Calculated properties

Within DFT (PBEsol), Al2TaSbO8 in P2 is found to have a CBM effective mass of 0.66 mₑ.

Within rev-vdW-DF2, ordered GeS0.5Se0.5 in Pmn21, no. 31 is found to have a lattice parameter along the a axis of 3.788 angstrom, a b-axis length of 10.81 angstrom, a unit cell dimension c of 4.353 angstrom, a volumetric mass density of 4.774 g/cm^3 and a mean nearest-neighbour (NN) spacing of 2.514 angstrom.

HgS in P63mc, no. 186 (applied [11-20]–[1-100] shear of +3.38%) was studied in DFT (PBEsol), where its strain energy per atom equals 1.246 meV per atom and its stress in shear equals 0.483 GPa.

C2SiTi3 in P63/mmc, no. 194 was studied in LDA (VWN), where its electronic density of states near the Fermi level (within about 0.4 eV) equals 0.313 states/eV per atom.

spinel MgO4Rh2 in Fd-3m, no. 227 was studied in DFT-LDA, where its calculated direct band gap equals 1.043 eV.

An atomically thin sheet of InSbSe3 was studied in HSE06@PBE (remark: doubtful), where its conduction band minimum below the vacuum level equals 4.3 eV.

Within GFN1-xTB (tight binding), C7Ge5 in P3m1, no. 156 (-3% (0001) biaxial strain) is found to have an electronic density of states near the Fermi level (within about 0.4 eV) of 0.184 states/eV per atom, a strain energy per atom of 28.46 meV per atom and a mean in-plane normal stress in the tension-positive convention of -14.05 GPa.

Within MACE-MPA-0 (machine-learned potential), ordered Sn0.2Ge0.8Te in Cm, no. 8 is found to have a wavenumber of the lowest-lying optical phonon at the Brillouin zone centre (negative if imaginary) of 40.32 cm⁻¹.

Within DFT (PBEsol), chalcopyrite In0.5Ga0.5P (+1.5% (001) biaxial strain) is found to have a lattice parameter along the a axis of 5.752 angstrom, a unit cell dimension c of 11.07 angstrom, a volumetric mass density of 4.471 g/cm^3, a mean nearest-neighbour (NN) spacing of 2.418 angstrom, a distance from gallium to the closest atom in its first coordination shell of 2.374 angstrom and a maximum first-shell bond length around gallium of 2.374 angstrom.

LiBr in Fm-3m (on the lattice of LiCl) was studied in PBEsol0, where its calculated direct band gap equals 7.993 eV. As measured, unstrained LiBr (rock salt, Fm-3m) has a band gap of 7.6 eV (mostly low-temperature values).

Within BLYP, IrO4Ru in P-421m, no. 113 ((110) in-plane biaxial strain of +3%, no out-of-plane cell relaxation) is found to have a calculated bandgap of 0.0 eV.

ordered Sn1.5Ge0.5SiN4 in Pm, no. 6 (+2% (100) biaxial strain) was studied in DFT (PBE), where its maximum first-shell bond length around nitrogen equals 2.098 angstrom and its out-of-plane strain normal to (100) equals -1.539 %.

Within DFT (PBE), ordered LiTa0.5Nb0.5O3 in R-3, no. 148 (under uniaxial strain of +4.5% in the [0001] direction, other dimensions fixed) is found to have a mean nearest-neighbour (NN) spacing of 2.023 angstrom, a distance from tantalum to the closest atom in its first coordination shell of 2.022 angstrom and a maximum first-shell bond length around tantalum of 2.022 angstrom.

Within DFT (PBEsol), high tridymite (O2Si) is found to have a calculated bandgap of 5.4 eV. In experiments on O2Si (quartz, P3121), the band gap is 9.0 eV (approximate).

Ga2AlAs2Sb in Imm2 (-1.5% uniaxial strain along [100]) was studied in DFT-LDA, where its calculated direct band gap equals 0.424 eV.

Within DFT (PBE), ordered Hf0.75Zr0.25N in C2/m, no. 12 (-3% (010) biaxial strain) is found to have a calculated bandgap of 0.0 eV.

Within r2SCAN meta-GGA, EuMg2Sb2 in P-3m1, no. 164 (at a pressure of 6 GPa) (remark: doubtful) is found to have an electronic density of states near the Fermi level (within about 0.2 eV) of 0.204 states/eV per atom and a spin polarization near E_F of 96.07 %.

TiSiC2 in P3m1 was studied in optB86b-vdW, where its calculated direct band gap equals 0.944 eV.

Co5Ir2Ni in C2/m, no. 12 (uniaxial [100] strain of -1.6%) was studied in DFT (PBEsol), where its cell volume per atom equals 11 Å³/atom.

Within DFT (PBEsol), HgGaSn2O6 in R3 (+1% biaxial strain in the (0001) plane) is found to have a lattice parameter along the a axis of 5.572 angstrom, a unit cell dimension c of 13.97 angstrom, a volumetric mass density of 8.005 g/cm^3, a mean nearest-neighbour (NN) spacing of 2.085 angstrom, a distance from oxygen to the closest atom in its first coordination shell of 2.001 angstrom and a maximum first-shell bond length around oxygen of 2.265 angstrom.

MoAs in I41md was studied in revPBE (remark: doubtful: it includes the strain energy of another functional's geometry), where its ΔH_f equals -0.1 eV/atom.

FeMn in P4/nmm, no. 129 (+0.75% (001) biaxial strain) was studied in DFT-LDA, where its electronic density of states near the Fermi level (within about 0.2 eV) equals 1.479 states/eV per atom, its average Fermi velocity equals 1.827 10⁵ m/s, its spin polarization near E_F equals 44.38 % and its largest local magnetic moment (spin contribution) equals 2.062 μB.

Within DFT (PBEsol), GeO8Ti3 in R3m, no. 160 (+3.6% (0001) biaxial strain) is found to have an out-of-plane strain normal to (0001) of -4.293 %.

ordered Mg0.5Zn0.5Se in P-4m2, no. 115 ((100) in-plane biaxial strain of +1%, no out-of-plane cell relaxation) was studied in DFT (PBEsol), where its hole effective mass (harmonic mean over directions) equals 0.329 mₑ.